| Formula | Space group | Case | Method | Remark | Result |
|---|---|---|---|---|---|
| NbVRa2O6 | Fm-3m | neutral radium vacancy (Vac_Ra), 30 atoms per supercell | DFT-PBEsol | not the ground state | electronic DOS in a window of about ±0.4 eV centered on the Fermi energy 0.298 states/eV per atom; DOS spin polarization near EF 71.03 %; total spin magnetic moment of the cell 3.913 μB; maximum atom-resolved spin moment 1.120 μB |
| PdAu6Sn | P-6m2 | - | DFT-HSE06 | - | electronic DOS in a window of about ±0.4 eV centered on the Fermi energy 0.256 states/eV per atom |
| Al3Co2RhHf3 | P31m | neutral hafnium vacancy (VHf), 27 atoms per supercell | HISS | - | electronic DOS in a window of about ±0.4 eV centered on the Fermi energy 0.412 states/eV per atom |
| Fe3Ti2Zr | P4/mmm | neutral iron vacancy (VFe) (next to 6 Fe, 4 Ti and 4 Zr), 54 atoms per supercell | DFT-r2SCAN | doubtful: the result may have an error that comes from the set-up or the analysis | mean outward NN displacement Δr around the defect -0.023 angstrom |
| Ti4C2AsP(11-20) slab | P-6m2 | 7.8 Å thick layer | DFT-r2SCAN | - | electronic DOS in a window of about ±0.2 eV centered on the Fermi energy 0.393 states/eV per atom |
| Cu3SbS4 | Pmn21 | Ta substituting for Sb, 1 in 4 | DFT-r2SCAN | - | a-axis length 7.530 angstrom; cell parameter along the b axis 6.519 angstrom; length of lattice vector c 6.255 angstrom; average distance from the dopant site to its 4 nearest neighbors 2.310 angstrom; lattice volume change on a per-atom basis -0.819 % |
| AcNaTe2 | R-3m | - | DFT-r2SCAN | - | mean atomic volume 37.1 Å3/atom |
| NiFe5(010) slab | C2/m | 3.6 Å thick layer | DFT-HSE06 | not the ground state; doubtful: it includes the strain energy of another functional's geometry | E_surf 1.45 J/m^2 |